DFT results

Hg2Al3GaSe4Te4 (space group No. 5) | hybrid DFT (HSE06) | HgGa2Se2Te2–HgAl2Se2Te2 mixing energy (C2 endmembers as reference) 0.376 meV/atom
HgAlGaSe2Te2 (space group C2) | hybrid DFT (HSE06) | HgGa2Se2Te2–HgAl2Se2Te2 mixing energy (C2 endmembers as reference) 1.504 meV/atom